{"compound": "Ba3CdGe2O8", "space_group": "P-3m1", "method": "r²SCAN", "electron mass (in the ab plane) [m_e]": 0.37, "electron mass (along c) [m_e]": 0.44}